Relaxed structures from a DFT study of interstitial Ni at the Ga core of the Lomer edge dislocation in GaAs (F-43m)

They can include metastable forms and reference structures, such as a clean host or a free molecule. Learned potentials proposed many of the starting structures, and made any amorphous part.

The defect in the dipole's cell (As280Ga280Ni, charge +1, net moment 1 μB), relaxed in r2SCAN:
561
Lattice="19.9079 -20.1493 -2.0116 19.9108 20.1493 1.9971 0 0 16.0337" pbc="T T T"
Ga 19.907 -18.008 -0.004
As 21.983 -16.556 -0.005
As 18.047 -16.506 -0.007
Ga 24.431 -12.283 -0.012
Ga 20.436 -12.245 -0.008
Ga 16.542 -12.136 -0.005
Ga 12.631 -11.974 -0.003
As 26.517 -10.895 -0.016
As 22.452 -10.814 -0.011
As 10.617 -10.668 0
As 14.636 -10.671 -0.004
As 18.529 -10.748 -0.007
Ga 8.634 -6.673 0.003
Ga 12.599 -6.668 -0.001
Ga 16.498 -6.555 -0.005
Ga 20.373 -6.476 -0.01
Ga 24.383 -6.473 -0.013
Ga 28.47 -6.385 -0.016
Ga 32.577 -6.385 -0.017
As 10.613 -5.353 0.002
As 6.727 -5.221 0.005
As 14.5 -5.211 -0.002
As 18.361 -5.036 -0.01
As 22.325 -5.031 -0.011
As 26.361 -4.98 -0.014
As 34.686 -4.981 -0.016
As 30.524 -4.861 -0.016
Ga 9.383 -1.214 0.041
Ga 11.877 -1.191 0.025
Ga 5.403 -0.919 0.028
Ga 1.499 -0.757 0.002
Ga 15.722 -0.829 -0.019
Ga 19.715 -0.746 -0.012
Ga 23.742 -0.702 -0.012
Ga 37.302 -0.705 -0.014
Ga 27.826 -0.623 -0.013
Ga 33.222 -0.623 -0.014
Ni 9.72 1.26 0.95
As 10.864 3.091 1.89
As 19.522 -19.407 2.002
Ga 18.28 -15.093 1.999
Ga 22.239 -15.139 2.002
As 20.316 -13.666 1.999
As 24.331 -13.733 1.996
As 16.47 -13.512 2
Ga 18.528 -9.354 1.997
Ga 22.455 -9.367 1.993
Ga 26.503 -9.402 1.988
Ga 10.617 -9.327 2.004
Ga 14.626 -9.326 2
As 8.607 -8.011 2.007
As 12.623 -8.008 2.002
As 16.576 -7.924 1.998
As 20.472 -7.899 1.994
As 24.468 -7.935 1.99
As 28.513 -7.884 1.987
Ga 10.608 -4.025 2.005
Ga 6.836 -3.874 2.012
Ga 14.386 -3.845 1.996
Ga 18.17 -3.626 1.994
Ga 22.14 -3.599 1.993
Ga 26.227 -3.524 1.991
Ga 34.816 -3.526 1.99
Ga 30.521 -3.366 1.989
As 8.778 -2.506 2.016
As 12.423 -2.497 2.014
As 16.122 -2.211 1.994
As 20.06 -2.15 1.994
As 24.067 -2.12 1.993
As 36.974 -2.123 1.991
As 28.227 -2.026 1.992
As 32.818 -2.026 1.99
Ga 13.195 1.943 1.978
Ga 3.953 2.087 2.02
Ga 17.242 2.099 1.991
Ga 21.221 2.144 1.994
Ga 25.143 2.205 1.995
Ga 35.904 2.205 1.991
Ga 28.795 2.683 1.994
Ga 32.255 2.683 1.994
As 6.095 3.501 2.005
As 15.096 3.491 1.987
As 19.141 3.59 1.993
As 23.088 3.64 1.996
As 26.776 3.937 1.995
As 34.273 3.938 1.993
As 30.525 4.282 1.994
Ga 8.606 7.705 1.988
Ga 12.642 7.715 1.986
Ga 16.719 7.865 1.993
Ga 20.71 7.901 1.996
Ga 24.602 8.01 1.997
Ga 28.514 8.174 1.997
As 10.62 9.231 1.99
As 14.636 9.261 1.992
As 18.694 9.336 1.996
As 22.616 9.4 1.997
As 26.507 9.475 1.999
Ga 24.64 13.586 1.999
Ga 16.755 13.674 1.996
Ga 20.76 13.664 1.998
As 18.813 15.115 1.997
As 22.773 15.1 2.001
As 5.081 -2.256 2.053
Ga 7.759 1.766 2.102
Ga 19.93 -18.005 4.004
As 22.024 -16.563 4.005
As 18.061 -16.508 4.003
Ga 24.425 -12.279 4
Ga 20.433 -12.243 4.002
Ga 16.541 -12.135 4.004
Ga 12.63 -11.973 4.006
As 26.515 -10.898 3.987
As 22.449 -10.81 3.998
As 10.616 -10.666 4.009
As 14.635 -10.67 4.005
As 18.526 -10.746 4.003
Ga 8.634 -6.673 4.013
Ga 12.598 -6.665 4.005
Ga 16.495 -6.553 4
Ga 20.372 -6.476 3.998
Ga 24.383 -6.474 3.995
Ga 28.469 -6.385 3.991
Ga 32.576 -6.386 3.99
As 10.612 -5.353 4.01
As 6.727 -5.223 4.019
As 14.499 -5.208 4
As 18.36 -5.036 3.999
As 22.325 -5.031 3.997
As 26.36 -4.98 3.994
As 34.684 -4.982 3.993
As 30.523 -4.861 3.993
Ga 9.384 -1.217 4.009
Ga 11.828 -1.194 4.005
Ga 1.494 -0.755 4.016
Ga 15.701 -0.819 4
Ga 19.71 -0.745 3.999
Ga 23.74 -0.701 3.998
Ga 37.298 -0.704 3.996
Ga 27.824 -0.622 3.997
Ga 33.22 -0.623 3.995
As 13.516 0.536 3.984
As 3.621 0.683 4.024
As 17.579 0.694 3.997
As 21.602 0.743 3.999
As 25.632 0.817 3.999
As 35.412 0.818 3.995
As 29.281 1.346 3.999
As 31.766 1.346 3.998
Ga 10.632 4.575 3.984
Ga 6.382 4.917 4.028
Ga 14.857 4.911 3.997
Ga 18.901 5.009 3.998
Ga 22.861 5.055 4
Ga 26.684 5.309 4
Ga 34.368 5.31 3.998
Ga 30.527 5.581 3.999
As 8.588 6.175 3.978
As 12.657 6.186 3.978
As 16.812 6.417 3.999
As 20.825 6.481 4.001
As 24.671 6.636 4.001
As 28.519 6.842 4.001
As 32.534 6.843 3.999
Ga 10.617 10.738 3.995
Ga 14.641 10.75 3.996
Ga 18.685 10.778 4.001
Ga 22.613 10.791 4.002
Ga 26.517 10.819 4.003
As 16.675 12.214 4
As 20.667 12.245 4.003
As 24.566 12.221 4.004
As 12.628 12.265 3.997
Ga 18.988 16.543 4.003
Ga 22.938 16.494 4.014
As 21.068 17.991 4.006
Ga 5.454 -0.872 4.071
As 7.625 0.446 4.114
As 19.54 -19.405 6.008
Ga 18.283 -15.091 6.007
Ga 22.247 -15.136 6.007
As 20.32 -13.667 6.006
As 24.337 -13.735 6.002
As 16.471 -13.511 6.009
Ga 18.527 -9.352 6.006
Ga 22.454 -9.365 6.002
Ga 26.504 -9.403 5.994
Ga 10.618 -9.325 6.013
Ga 14.625 -9.324 6.009
As 8.608 -8.01 6.018
As 12.623 -8.004 6.011
As 16.575 -7.922 6.005
As 20.471 -7.898 6.003
As 24.468 -7.936 5.998
As 28.513 -7.885 5.994
Ga 10.616 -4.018 6.012
Ga 6.843 -3.86 6.022
Ga 14.384 -3.845 6.003
Ga 18.171 -3.625 6.003
Ga 22.141 -3.6 6.001
Ga 26.226 -3.524 5.999
Ga 34.816 -3.526 5.998
Ga 30.521 -3.366 5.998
As 8.788 -2.504 6.015
As 12.434 -2.492 6.001
As 16.122 -2.212 6.001
As 20.06 -2.15 6.003
As 24.067 -2.12 6.001
As 36.975 -2.123 6
As 28.226 -2.026 6
As 32.818 -2.026 5.999
Ga 8.147 1.917 6.043
Ga 13.078 1.9 5.994
Ga 4.023 2.095 6.022
Ga 17.198 2.097 6
Ga 21.204 2.145 6.002
Ga 25.136 2.206 6.003
Ga 35.912 2.206 6
Ga 28.793 2.684 6.003
Ga 32.257 2.684 6.002
As 10.611 3.07 5.993
As 6.212 3.467 6.019
As 15.009 3.467 5.998
As 19.111 3.586 6.002
As 23.077 3.639 6.004
As 26.772 3.937 6.004
As 34.277 3.938 6.002
As 30.525 4.281 6.003
Ga 8.605 7.697 5.991
Ga 12.634 7.702 5.986
Ga 16.717 7.867 6.002
Ga 20.709 7.903 6.005
Ga 24.601 8.012 6.006
Ga 28.513 8.175 6.006
As 10.617 9.227 5.993
As 14.629 9.254 5.995
As 18.692 9.337 6.006
As 22.615 9.401 6.007
As 26.506 9.477 6.008
Ga 24.641 13.585 6.01
Ga 16.754 13.673 6.004
Ga 20.758 13.662 6.011
As 18.811 15.115 6.007
As 22.769 15.096 6.021
As 5.082 -2.25 6.061
Ga 19.94 -18.003 8.011
As 22.034 -16.563 8.01
As 18.066 -16.509 8.011
Ga 24.428 -12.281 8.006
Ga 20.434 -12.243 8.011
Ga 16.541 -12.133 8.013
Ga 12.631 -11.971 8.015
As 26.512 -10.891 8
As 22.45 -10.811 8.006
As 10.617 -10.664 8.019
As 14.635 -10.667 8.014
As 18.527 -10.745 8.012
Ga 8.637 -6.667 8.021
Ga 12.6 -6.663 8.015
Ga 16.496 -6.553 8.009
Ga 20.373 -6.475 8.007
Ga 24.384 -6.475 8.003
Ga 28.47 -6.386 8
Ga 32.576 -6.386 7.998
As 10.617 -5.349 8.017
As 6.729 -5.218 8.027
As 14.502 -5.209 8.008
As 18.361 -5.036 8.007
As 22.326 -5.032 8.005
As 26.361 -4.981 8.002
As 34.686 -4.982 8.001
As 30.523 -4.861 8.001
Ga 9.402 -1.228 8.019
Ga 11.836 -1.227 8.014
Ga 5.535 -0.822 8.036
Ga 15.694 -0.821 8.004
Ga 1.521 -0.747 8.02
Ga 19.705 -0.744 8.006
Ga 23.737 -0.701 8.005
Ga 37.309 -0.702 8.003
Ga 27.824 -0.622 8.005
Ga 33.224 -0.622 8.003
As 7.738 0.524 8.031
As 13.495 0.528 8.003
As 3.66 0.692 8.024
As 17.568 0.695 8.004
As 21.597 0.745 8.006
As 25.629 0.817 8.007
As 35.421 0.818 8.003
As 29.283 1.345 8.007
As 31.768 1.346 8.006
Ga 10.615 4.627 7.987
Ga 6.393 4.919 8.017
Ga 14.84 4.91 8
Ga 18.893 5.01 8.006
Ga 22.858 5.056 8.009
Ga 26.683 5.309 8.009
Ga 34.369 5.311 8.006
Ga 30.527 5.581 8.007
As 8.58 6.204 8.002
As 12.653 6.203 7.993
As 16.801 6.412 8.004
As 20.821 6.48 8.009
As 24.67 6.636 8.01
As 28.518 6.843 8.01
As 32.534 6.844 8.008
Ga 10.616 10.736 8.001
Ga 14.638 10.747 8.001
Ga 18.685 10.779 8.01
Ga 22.613 10.792 8.012
Ga 26.517 10.82 8.013
As 16.673 12.213 8.007
As 20.666 12.245 8.015
As 24.566 12.221 8.016
As 12.627 12.264 8.004
Ga 18.991 16.546 8.012
Ga 22.946 16.501 8.03
As 21.07 17.991 8.017
As 19.544 -19.404 10.015
Ga 18.286 -15.092 10.014
Ga 22.251 -15.138 10.013
As 20.323 -13.669 10.014
As 24.342 -13.736 10.01
As 16.473 -13.512 10.016
Ga 18.525 -9.35 10.015
Ga 22.455 -9.367 10.01
Ga 26.504 -9.401 10.006
Ga 10.618 -9.322 10.023
Ga 14.624 -9.321 10.019
As 8.61 -8.004 10.028
As 12.623 -8 10.022
As 16.573 -7.918 10.017
As 20.472 -7.899 10.011
As 24.468 -7.935 10.008
As 28.513 -7.883 10.004
Ga 10.619 -4.018 10.023
Ga 6.848 -3.855 10.03
Ga 14.393 -3.854 10.016
Ga 18.172 -3.625 10.01
Ga 22.141 -3.6 10.009
Ga 26.227 -3.524 10.007
Ga 34.821 -3.526 10.006
Ga 30.523 -3.367 10.006
As 8.793 -2.501 10.027
As 12.444 -2.504 10.018
As 5.114 -2.216 10.036
As 16.123 -2.213 10.007
As 20.061 -2.15 10.01
As 24.067 -2.12 10.009
As 36.982 -2.121 10.007
As 28.227 -2.026 10.008
As 32.822 -2.026 10.007
Ga 8.186 1.925 10.011
Ga 13.066 1.916 9.999
Ga 4.045 2.105 10.021
Ga 17.194 2.099 10.006
Ga 21.202 2.145 10.01
Ga 25.136 2.206 10.011
Ga 35.917 2.207 10.007
Ga 28.794 2.683 10.011
Ga 32.259 2.684 10.01
As 10.622 3.103 9.993
As 6.235 3.47 10.016
As 15.006 3.47 10.005
As 19.109 3.586 10.009
As 23.076 3.639 10.012
As 26.773 3.936 10.012
As 34.28 3.937 10.01
As 30.527 4.281 10.011
Ga 8.602 7.716 10.006
Ga 12.636 7.713 9.997
Ga 16.714 7.864 10.007
Ga 20.709 7.903 10.014
Ga 24.602 8.012 10.015
Ga 28.515 8.177 10.015
As 10.618 9.235 10.006
As 14.632 9.26 10.005
As 18.691 9.334 10.013
As 22.616 9.402 10.017
As 26.507 9.478 10.018
Ga 24.645 13.589 10.02
Ga 16.757 13.675 10.01
Ga 20.762 13.665 10.021
As 18.814 15.116 10.015
As 22.774 15.099 10.031
Ga 19.938 -18.005 12.019
As 22.036 -16.565 12.019
As 18.067 -16.509 12.018
Ga 24.431 -12.282 12.014
Ga 20.435 -12.244 12.017
Ga 16.542 -12.135 12.02
Ga 12.632 -11.973 12.022
As 26.517 -10.895 12.012
As 22.453 -10.813 12.015
As 10.618 -10.666 12.024
As 14.636 -10.669 12.021
As 18.528 -10.746 12.018
Ga 8.638 -6.664 12.033
Ga 12.598 -6.659 12.028
Ga 16.494 -6.551 12.024
Ga 20.373 -6.477 12.014
Ga 24.384 -6.474 12.012
Ga 28.47 -6.385 12.009
Ga 32.578 -6.385 12.007
As 10.615 -5.341 12.034
As 6.74 -5.201 12.045
As 14.499 -5.203 12.029
As 18.361 -5.037 12.013
As 22.325 -5.031 12.014
As 26.361 -4.98 12.011
As 34.688 -4.981 12.009
As 30.524 -4.861 12.01
Ga 9.415 -1.206 12.014
Ga 11.847 -1.217 12.015
Ga 5.544 -0.808 12.026
Ga 15.701 -0.821 12.007
Ga 1.524 -0.747 12.026
Ga 19.709 -0.745 12.013
Ga 23.739 -0.701 12.013
Ga 37.312 -0.702 12.011
Ga 27.825 -0.623 12.013
Ga 33.226 -0.623 12.011
As 7.75 0.541 12.01
As 13.506 0.534 12.001
As 3.664 0.697 12.024
As 17.573 0.696 12.01
As 21.599 0.745 12.013
As 25.631 0.817 12.015
As 35.423 0.818 12.011
As 29.284 1.345 12.015
As 31.77 1.346 12.014
Ga 10.627 4.637 11.987
Ga 6.401 4.92 12.012
Ga 14.844 4.914 12.005
Ga 18.896 5.009 12.013
Ga 22.859 5.054 12.016
Ga 26.685 5.309 12.016
Ga 34.371 5.31 12.014
Ga 30.528 5.58 12.015
As 8.586 6.208 12.011
As 12.661 6.213 12.003
As 16.805 6.413 12.011
As 20.823 6.479 12.016
As 24.671 6.634 12.018
As 28.52 6.841 12.017
As 32.536 6.843 12.015
Ga 10.617 10.741 12.012
Ga 14.645 10.756 12.006
Ga 18.687 10.779 12.016
Ga 22.619 10.796 12.022
Ga 26.521 10.824 12.022
As 16.678 12.218 12.013
As 20.669 12.244 12.021
As 24.573 12.228 12.028
As 12.629 12.267 12.013
Ga 18.999 16.548 12.019
Ga 22.971 16.523 12.026
As 21.082 17.997 12.021
As 19.529 -19.406 14.022
Ga 18.284 -15.092 14.022
Ga 22.248 -15.139 14.021
As 20.322 -13.668 14.021
As 24.346 -13.739 14.018
As 16.473 -13.512 14.024
Ga 18.529 -9.354 14.023
Ga 22.456 -9.367 14.018
Ga 26.504 -9.401 14.014
Ga 10.618 -9.326 14.029
Ga 14.626 -9.326 14.026
As 8.609 -8.011 14.032
As 12.624 -8.007 14.028
As 16.576 -7.924 14.025
As 20.473 -7.899 14.02
As 24.468 -7.935 14.016
As 28.514 -7.883 14.013
Ga 10.625 -4.013 14.042
Ga 14.386 -3.841 14.037
Ga 18.175 -3.629 14.016
Ga 22.142 -3.6 14.017
Ga 26.228 -3.524 14.016
Ga 34.819 -3.526 14.014
Ga 30.523 -3.366 14.014
As 8.816 -2.465 14.041
As 12.431 -2.476 14.041
As 5.1 -2.232 14.014
As 16.128 -2.213 14.012
As 20.062 -2.151 14.017
As 24.068 -2.121 14.017
As 36.98 -2.122 14.014
As 28.228 -2.026 14.016
As 32.821 -2.026 14.015
Ga 13.092 1.91 14.001
Ga 8.202 1.958 13.976
Ga 4.042 2.097 14.023
Ga 17.205 2.097 14.014
Ga 21.208 2.144 14.018
Ga 25.138 2.205 14.02
Ga 35.917 2.206 14.015
Ga 28.796 2.683 14.019
Ga 32.26 2.683 14.018
As 10.645 3.105 13.998
As 6.233 3.472 14.019
As 15.02 3.473 14.011
As 19.116 3.587 14.017
As 23.079 3.639 14.02
As 26.775 3.936 14.02
As 34.281 3.937 14.018
As 30.528 4.28 14.019
Ga 8.609 7.707 14.021
Ga 12.654 7.735 13.997
Ga 16.723 7.869 14.012
Ga 20.712 7.902 14.019
Ga 24.604 8.011 14.022
Ga 28.515 8.175 14.021
As 10.622 9.236 14.015
As 14.645 9.272 14.008
As 18.697 9.337 14.019
As 22.618 9.4 14.022
As 26.509 9.476 14.023
Ga 24.655 13.599 14.034
Ga 16.758 13.675 14.02
Ga 20.765 13.666 14.023
As 18.817 15.116 14.022
As 22.78 15.104 14.023
Ga 6.863 -3.837 14.055
As 7.65 0.529 15.945
As 13.55 0.544 16.014
As 3.633 0.699 16.035
As 17.587 0.695 16.018
As 21.606 0.743 16.022
As 25.633 0.816 16.023
As 35.416 0.818 16.019
As 29.283 1.345 16.023
As 31.768 1.346 16.022
Ga 10.706 4.659 15.975
Ga 6.409 4.915 16.013
Ga 14.871 4.919 16.01
Ga 18.907 5.01 16.021
Ga 22.864 5.054 16.025
Ga 26.687 5.308 16.024
Ga 34.371 5.31 16.022
Ga 30.529 5.58 16.023
As 8.609 6.187 16.026
As 12.7 6.24 15.996
As 16.822 6.421 16.017
As 20.83 6.481 16.024
As 24.674 6.635 16.025
As 28.521 6.842 16.025
As 32.536 6.843 16.023
Ga 10.619 10.74 16.021
Ga 14.642 10.752 16.021
Ga 18.687 10.779 16.025
Ga 22.614 10.791 16.027
Ga 26.518 10.819 16.028
As 16.676 12.215 16.024
As 20.669 12.246 16.026
As 24.567 12.22 16.029
As 12.63 12.267 16.023
Ga 18.995 16.545 16.026
Ga 22.955 16.505 16.028
As 21.078 17.994 16.025
